HSE06 predicts that orthorhombic CdMgS2 (space group Pmc21) has a calculated bandgap energy of 3.30 eV.

PBE gives La4Rh3As2Te2 (space group Imm2) a calculated bandgap energy of 0.00 eV.

r2SCAN+rVV10 predicts that Li7AsTe2 (space group P63/mmc) has a calculated bandgap energy of 2.24 eV.

PBE predicts that sulvanite-type TaCu3Se4 has a calculated bandgap energy of 1.61 eV. In the lab, it shows a band gap of 2.35 eV (sulvanite).